DFT results

gas-phase reaction ZrCl3(SH) → ZrCl3 + SH
functional: a collision-limit estimate on CCSD(T)//PBE0-D3(BJ)
remark: not checked against measurements
common logarithm of an upper bound on the high-pressure-limit rate constant in s⁻¹ at 200 °C: -22.4
common logarithm of an upper bound on the high-pressure-limit rate constant in s⁻¹ at 300 °C: -15.6
common logarithm of an upper bound on the high-pressure-limit rate constant in s⁻¹ at 400 °C: -10.8

gas-phase reaction P(iPr)Cl2 → PCl2 + iPr
functional: a collision-limit estimate on ωB97M-V//PBE0-D3(BJ)
remark: not checked against measurements
common logarithm of an upper bound on the high-pressure-limit rate constant in s⁻¹ at 200 °C: -11.0
common logarithm of an upper bound on the high-pressure-limit rate constant in s⁻¹ at 300 °C: -5.7
common logarithm of an upper bound on the high-pressure-limit rate constant in s⁻¹ at 400 °C: -1.9

the gas-phase reaction Ge(OEt)2 → Ge(OEt) + OEt
functional: a collision-limit estimate on PBE0-D3(BJ)
remark: not checked against measurements
common logarithm of an upper bound on the high-pressure-limit rate constant in s⁻¹ at 200 °C: -20.5
common logarithm of an upper bound on the high-pressure-limit rate constant in s⁻¹ at 300 °C: -13.4
common logarithm of an upper bound on the high-pressure-limit rate constant in s⁻¹ at 400 °C: -8.4

gas-phase reaction Zr(hmds)(OMe)3 → Zr(OMe)3 + hmds, hmds: bis(trimethylsilyl)amido
functional: a collision-limit estimate on ωB97M(2)//PBE0-D3(BJ)
remark: not checked against measurements
common logarithm of an upper bound on the high-pressure-limit rate constant in s⁻¹ at 200 °C: -28.4
common logarithm of an upper bound on the high-pressure-limit rate constant in s⁻¹ at 300 °C: -19.7
common logarithm of an upper bound on the high-pressure-limit rate constant in s⁻¹ at 400 °C: -13.5

the gas-phase reaction AuF → Au + F
functional: a collision-limit estimate on ωB97M(2)//PBE0-D3(BJ)
remark: not checked against measurements
common logarithm of an upper bound on the high-pressure-limit rate constant in s⁻¹ at 200 °C: -17.4
common logarithm of an upper bound on the high-pressure-limit rate constant in s⁻¹ at 300 °C: -11.8
common logarithm of an upper bound on the high-pressure-limit rate constant in s⁻¹ at 400 °C: -7.8

gas-phase reaction SbH2(SiH3) → SbH2 + SiH3
functional: a collision-limit estimate on ωB97M(2)//PBE0-D3(BJ)
remark: not checked against measurements
common logarithm of an upper bound on the high-pressure-limit rate constant in s⁻¹ at 200 °C: -9.7
common logarithm of an upper bound on the high-pressure-limit rate constant in s⁻¹ at 300 °C: -5.0
common logarithm of an upper bound on the high-pressure-limit rate constant in s⁻¹ at 400 °C: -1.8

the gas-phase reaction InMe2 → InMe + Me
functional: a collision-limit estimate on r2SCAN-D4//PBE0-D3(BJ)
remark: not checked against measurements
common logarithm of an upper bound on the high-pressure-limit rate constant in s⁻¹ at 200 °C: 4.3
common logarithm of an upper bound on the high-pressure-limit rate constant in s⁻¹ at 300 °C: 6.4
common logarithm of an upper bound on the high-pressure-limit rate constant in s⁻¹ at 400 °C: 7.9

gas-phase reaction MoCl5(NEt2) → MoCl5 + NEt2
functional: a collision-limit estimate on PBE0-D3(BJ)
remark: not checked against measurements
common logarithm of an upper bound on the high-pressure-limit rate constant in s⁻¹ at 200 °C: 6.2
common logarithm of an upper bound on the high-pressure-limit rate constant in s⁻¹ at 300 °C: 8.6
common logarithm of an upper bound on the high-pressure-limit rate constant in s⁻¹ at 400 °C: 10.2

gas-phase reaction BMe2(SiMe3) → BMe2 + SiMe3
functional: a collision-limit estimate on r2SCAN-D4//PBE0-D3(BJ)
remark: not checked against measurements
common logarithm of an upper bound on the high-pressure-limit rate constant in s⁻¹ at 200 °C: -16.6
common logarithm of an upper bound on the high-pressure-limit rate constant in s⁻¹ at 300 °C: -10.5
common logarithm of an upper bound on the high-pressure-limit rate constant in s⁻¹ at 400 °C: -6.1

the gas-phase reaction Si(vinyl)4 → Si(vinyl)3 + vinyl
functional: a collision-limit estimate on ωB97M-V//PBE0-D3(BJ)
remark: not checked against measurements
common logarithm of an upper bound on the high-pressure-limit rate constant in s⁻¹ at 200 °C: -25.4
common logarithm of an upper bound on the high-pressure-limit rate constant in s⁻¹ at 300 °C: -17.5
common logarithm of an upper bound on the high-pressure-limit rate constant in s⁻¹ at 400 °C: -12.0

gas-phase reaction Zr(CH2SiMe3)(NMe2)3 → Zr(NMe2)3 + CH2SiMe3
functional: a collision-limit estimate on ωB97M-V//PBE0-D3(BJ)
remark: not checked against measurements
common logarithm of an upper bound on the high-pressure-limit rate constant in s⁻¹ at 200 °C: -15.6
common logarithm of an upper bound on the high-pressure-limit rate constant in s⁻¹ at 300 °C: -9.3
common logarithm of an upper bound on the high-pressure-limit rate constant in s⁻¹ at 400 °C: -4.9

gas-phase reaction TiI(NMe2)3 → Ti(NMe2)3 + I
functional: a collision-limit estimate on ωB97M(2)//PBE0-D3(BJ)
remark: not checked against measurements
common logarithm of an upper bound on the high-pressure-limit rate constant in s⁻¹ at 200 °C: -22.3
common logarithm of an upper bound on the high-pressure-limit rate constant in s⁻¹ at 300 °C: -15.5
common logarithm of an upper bound on the high-pressure-limit rate constant in s⁻¹ at 400 °C: -10.6

the gas-phase reaction [Sc(NCO)3]2 → 2 Sc(NCO)3
functional: a collision-limit estimate on CCSD(T)//PBE0-D3(BJ)
remark: not checked against measurements
common logarithm of an upper bound on the high-pressure-limit rate constant in s⁻¹ at 200 °C: -7.4
common logarithm of an upper bound on the high-pressure-limit rate constant in s⁻¹ at 300 °C: -2.7
common logarithm of an upper bound on the high-pressure-limit rate constant in s⁻¹ at 400 °C: 0.6

gas-phase reaction YCl2 → YCl + Cl
functional: a collision-limit estimate on PBE0-D3(BJ)
remark: not checked against measurements
common logarithm of an upper bound on the high-pressure-limit rate constant in s⁻¹ at 200 °C: -39.3
common logarithm of an upper bound on the high-pressure-limit rate constant in s⁻¹ at 300 °C: -29.8
common logarithm of an upper bound on the high-pressure-limit rate constant in s⁻¹ at 400 °C: -23.1

gas-phase reaction Si(SiH3)(NMe2)3 → Si(SiH3)(NMe2)2 + NMe2
functional: a collision-limit estimate on CCSD(T)//PBE0-D3(BJ)
remark: not checked against measurements
common logarithm of an upper bound on the high-pressure-limit rate constant in s⁻¹ at 200 °C: -22.7
common logarithm of an upper bound on the high-pressure-limit rate constant in s⁻¹ at 300 °C: -15.2
common logarithm of an upper bound on the high-pressure-limit rate constant in s⁻¹ at 400 °C: -9.9

gas-phase reaction AlCl2(OEt) → AlCl2 + OEt
functional: a collision-limit estimate on ωB97M-V//PBE0-D3(BJ)
remark: not checked against measurements
common logarithm of an upper bound on the high-pressure-limit rate constant in s⁻¹ at 200 °C: -32.8
common logarithm of an upper bound on the high-pressure-limit rate constant in s⁻¹ at 300 °C: -23.7
common logarithm of an upper bound on the high-pressure-limit rate constant in s⁻¹ at 400 °C: -17.3